DFT results

1. B2AlAsSb2 (P3m1): PBEsol Hill-averaged shear modulus GH 61.41 GPa, VRH Young's modulus 150.0 GPa, elastic stiffness constant C11 181.7 GPa, elastic stiffness constant C12 44.26 GPa, elastic stiffness constant C13 37.46 GPa